Computed values

## Y4IrTe3 [Cmmm]
r2SCAN+SOC results
density of states within about 0.4 eV of the Fermi level: 0.572 states/eV per atom

## Ag3Br2Cl2 [P-1], I_Br, 1 in every 10 substituted
PBEsol results
density of states within about 0.4 eV of the Fermi level: 0.397 states/eV per atom

## Ir2Si [Pnma], Ge substituting for Si, 1 in 8
r2SCAN+SOC results
density of states within about 0.4 eV of the Fermi level: 0.466 states/eV per atom

## HfTaNbC3 [P4mm], Ti substituting for Ta (site 2 of 2), 1 in 8
SCAN+rVV10 results
density of states within about 0.4 eV of the Fermi level: 0.285 states/eV per atom

## AlTa4Ge [P4/mcc], Nb_Ta, 1 in every 16 substituted
PBEsol results
density of states within about 0.4 eV of the Fermi level: 0.613 states/eV per atom

## AgTi7C8 [P4/mmm], two widely spaced dopants
HSEsol results
density of states within about 0.4 eV of the Fermi level: 0.173 states/eV per atom

## Al2GaC [P6_3/mmc]
PBEsol results
density of states within about 0.4 eV of the Fermi level: 0.259 states/eV per atom

## ordered BaPt3Sn0.5Ge0.5 [C2/m], H_i×, simulation box of 30 atoms
HSE06 results
density of states within about 0.4 eV of the Fermi level: 0.279 states/eV per atom

## ordered Ga1.5Al0.5NSb [P1], V_Ga× (site 1 of 6), simulation box of 32 atoms
HSE06 results
density of states within about 0.4 eV of the Fermi level: 0.143 states/eV per atom

## B1 InP
optB88-vdW results
density of states within about 0.4 eV of the Fermi level: 0.527 states/eV per atom

## Sn4Cu4PdNi7 [Pmmm]
r2SCAN results
density of states within about 0.4 eV of the Fermi level: 0.538 states/eV per atom
energy of mixing from Pd2CuSn and Ni2CuSn in the Pmmm structure: 14.14 meV/atom

## Pt11Al5 [P2/m], neutral Al vacancy (next to 2 Al and 10 Pt), 32-atom cell
mBEEF results
density of states within about 0.4 eV of the Fermi level: 0.439 states/eV per atom

## NbTa4CN4 [P3m1]
PBEsol results
density of states within about 0.4 eV of the Fermi level: 0.311 states/eV per atom

## In5AlAs3Sb3 [Amm2], neutral In vacancy (5-fold site), 24-atom cell
mBEEF results
density of states within about 0.4 eV of the Fermi level: 0.361 states/eV per atom

## NbHf2S3Te3 [P3m1], Sb_Te (site 2 of 3), 1 in every 12 substituted
r2SCAN+rVV10 results
density of states within about 0.4 eV of the Fermi level: 0.423 states/eV per atom

## Sn2Zn3Ni2 [P6_3/mmc], V_Ni× (8-fold site), simulation box of 42 atoms
PBEsol results
density of states within about 0.4 eV of the Fermi level: 0.308 states/eV per atom